When the gas-phase reaction Al(CH3CH(CH2)CH3)2Cl → AlCl + CH3CH(CH3)CH2CH2CH(CH3)CH3 is calculated with r2SCAN-D4//PBE0-D3(BJ) (remark: not checked against measurements), the enthalpy of reaction at 298 K is 113.3 kJ mol⁻¹.